Computed values

| Crystal | Space group | Functional | Average first-shell bond length around the Br site [Å] |
|---|---|---|---|
| SnBr2 | C2/m | r2SCAN+rVV10 | 2.963 |